* O22 Si4 Sr4 Ti5 (space group C2/m, No. 12), (20-1) slab, top layer a half-occupied layer of Ti, then 2 O: r²SCAN E − E_VBM of occupied surface states 0.27 eV, mean tensile surface stress (τ11 + τ22)/2 1.0 N/m
* ordered Sr₀.₅Ca₀.₅N (space group C2/m, No. 12), (31-1) slab, top layer Ca, then Sr₂N₄: r²SCAN E − E_VBM of occupied surface states 0.11 eV, mean tensile surface stress (τ11 + τ22)/2 1.0 N/m
* Na3BS3 (space group C2/c), (11-1) surface, ending in S over Na: r²SCAN E − E_VBM of occupied surface states 0.24 eV, mean tensile surface stress (τ11 + τ22)/2 0.0 N/m
* Ba1 O6 Pb1 Si2 (space group Cmcm, No. 63), (010) slab, top layer Ba, then 4 O: r²SCAN E − E_VBM of occupied surface states 0.12 eV, mean tensile surface stress (τ11 + τ22)/2 -0.5 N/m
* Ag1 O5 Te1 V1 (space group P2₁/c, No. 14), (001) slab, top layer 2 O, then V: r²SCAN E − E_VBM of occupied surface states 0.12 eV, unoccupied surface-state position below the conduction band edge 0.31 eV, mean tensile surface stress (τ11 + τ22)/2 0.7 N/m
* As4 Cd1 Ga2 Sn1 (space group I-42m, No. 121), (101) slab, top layer a half-occupied layer of Cd, then As: r2SCAN+rVV10 E − E_VBM of occupied surface states 0.28 eV, mean tensile surface stress (τ11 + τ22)/2 0.2 N/m
* huntite-type samarium iron borate, (01-12) slab, top layer a half-occupied layer of O, then FeB, a half-occupied layer of O and O: r2SCAN+U (remark: 4f levels left out) E − E_VBM of occupied surface states 0.48 eV, unoccupied surface-state position below the conduction band edge 0.37 eV, mean tensile surface stress (τ11 + τ22)/2 1.7 N/m
* KPO2NH (space group R-3), (10-11) surface, ending in O (out of O2N) over H, PNH, ON (out of O2N) and O: r²SCAN E − E_VBM of occupied surface states 0.67 eV, unoccupied surface-state position below the conduction band edge 0.27 eV, mean tensile surface stress (τ11 + τ22)/2 -0.2 N/m
* lanthanum oxysulphate (La₂O₂(SO₄)) (space group C2/c, No. 15), (310) slab, top layer O, then 4 O: r²SCAN E − E_VBM of occupied surface states 0.33 eV, unoccupied surface-state position below the conduction band edge 0.11 eV, mean tensile surface stress (τ11 + τ22)/2 2.0 N/m
* Sr(N3)2 (space group Fddd), (001) surface, ending in half a plane of N over Sr: r²SCAN E − E_VBM of occupied surface states 0.86 eV, mean tensile surface stress (τ11 + τ22)/2 -0.3 N/m
* Aurivillius-phase strontium bismuth tantalum oxide (space group Cmc2₁, No. 36), (110) slab, top layer O, then BiO and TaO: r²SCAN E − E_VBM of occupied surface states 0.32 eV, mean tensile surface stress (τ11 + τ22)/2 -0.2 N/m
* Ba1 S2 Zn1 (space group Pnma, No. 62), (101) slab, top layer Zn, then Ba: r2SCAN+rVV10 E − E_VBM of occupied surface states 0.25 eV, mean tensile surface stress (τ11 + τ22)/2 -0.1 N/m
* Ag1 Ba1 La1 Te3 (space group Cmcm, No. 63), (011) slab, top layer Ag, then Te: r2SCAN+rVV10 E − E_VBM of occupied surface states 0.32 eV, mean tensile surface stress (τ11 + τ22)/2 0.7 N/m
* LN-type zinc metatitanate, (11-20) slab, top layer 2 O, then O: r²SCAN E − E_VBM of occupied surface states 0.32 eV, unoccupied surface-state position below the conduction band edge 0.13 eV, mean tensile surface stress (τ11 + τ22)/2 0.8 N/m
* Be2 F7 Li1 Na2 (space group P-42₁m, No. 113), (101) slab, top layer F (out of 3 F), then Na, 2 F (out of 3 F) and Be: r²SCAN E − E_VBM of occupied surface states 0.66 eV, mean tensile surface stress (τ11 + τ22)/2 0.3 N/m
* O8 Sr1 Ti4 (space group C2/m, No. 12), (001) slab, top layer a half-occupied layer of Sr, then 4 O: r2SCAN+U (remark: The ionisation energy lies outside the usual range, so it may be wrong) E − E_VBM of occupied surface states 0.10 eV, mean tensile surface stress (τ11 + τ22)/2 -0.5 N/m
* ordered In₀.₂₅Ga₁.₇₅O₃ (space group P-1, No. 2), (01-1) slab, top layer 4 Ga, then O: r²SCAN E − E_VBM of occupied surface states 0.34 eV, mean tensile surface stress (τ11 + τ22)/2 -2.5 N/m
* Ba4 In1 Nb1 O8 (space group Cmmm, No. 65), (100) slab, top layer 2 O, then Ba₄InNbO₄: r²SCAN E − E_VBM of occupied surface states 0.51 eV, unoccupied surface-state position below the conduction band edge 1.20 eV, mean tensile surface stress (τ11 + τ22)/2 0.4 N/m
* monoclinic silicon diphosphate, (001) slab, top layer O, then O: r²SCAN E − E_VBM of occupied surface states 1.50 eV, unoccupied surface-state position below the conduction band edge 0.22 eV, mean tensile surface stress (τ11 + τ22)/2 2.1 N/m
* orthorhombic lutetium orthoaluminate, (001) slab, top layer 2 O, then O: r²SCAN E − E_VBM of occupied surface states 0.50 eV, unoccupied surface-state position below the conduction band edge 2.21 eV, mean tensile surface stress (τ11 + τ22)/2 2.8 N/m
* ferric antimonate (FeSbO₄) (space group Cmmm, No. 65), (111) slab, top layer 2 O, then FeSb: r2SCAN+U E − E_VBM of occupied surface states 0.45 eV, unoccupied surface-state position below the conduction band edge 0.15 eV, mean tensile surface stress (τ11 + τ22)/2 2.0 N/m
* CaZn(CO3)2 (space group R-3), (10-14) surface, ending in O over O and C: r²SCAN E − E_VBM of occupied surface states 0.30 eV, mean tensile surface stress (τ11 + τ22)/2 1.4 N/m
* strontium dibromide (SrBr₂) (space group Pnma, No. 62), (001) slab, top layer a half-occupied layer of Br, then Sr, a half-occupied layer of Br and 2 Br: r2SCAN+rVV10 E − E_VBM of occupied surface states 0.40 eV, mean tensile surface stress (τ11 + τ22)/2 0.1 N/m
* Ga1 O12 P3 Zr2 (space group R-3c, No. 167), (10-14) slab, top layer ZrO₂, then O: r²SCAN E − E_VBM of occupied surface states 1.21 eV, unoccupied surface-state position below the conduction band edge 0.96 eV, mean tensile surface stress (τ11 + τ22)/2 0.5 N/m